DFT results

α-Al2O3 (R-3c), interstitial Ni, charge 0, atom: Al with 5 O at 1.77 to 2.05 Å and 1 Ni at 2.15 Å, 2.2 Å from the defect / r2SCAN ΔSCF (remark: such values missed their lab check, which had only other elements) / ΔEB(Al 2p) relative to the perfect crystal -0.58 eV / initial-state component of the aluminum 2p XPS chemical shift, referenced to the defect-free host -0.21 eV / ΔEB(Al 2p) due to final-state effects (vs. the pristine host) -0.37 eV
wurtzite AlN (P63mc, hexagonal), As_Al center, charge +2, atom: Al with 4 N at 1.86 to 1.97 Å, 3.2 Å from the defect / PBEsol ΔSCF on r2SCAN geometries (remark: such values missed their lab check, which had only other elements) / ΔEB(Al 2p) relative to the perfect crystal 1.12 eV